Computed values

Calculations on cubic indium vanadium oxide In2V2O7 in Fd-3m with r²SCAN+U+rVV10 yield a density of 6.22 g/cm³ and an energy above competing phases of 64 meV/atom.
Calculations on orthorhombic yttrium platinum silicide YPtSi in Pnma with r2SCAN meta-GGA yield a density of 9.28 g/cm³, an energy above competing phases of 8 meV/atom, a cohesive energy of 6.10 eV/atom and a states at Fermi level of 0.40 per eV per atom.
Calculations on ilmenite-type ZnSnO3 with r2SCAN meta-GGA yield a density of 6.76 g/cm³, an energy above competing phases of 55 meV/atom and a cohesive energy of 4.37 eV/atom.
Calculations on tetragonal As1 La5 S4 in I4/mmm with r2SCAN meta-GGA yield a density of 5.65 g/cm³, an energy above competing phases of 8 meV/atom, a cohesive energy of 5.75 eV/atom and a states at Fermi level of 0.47 per eV per atom.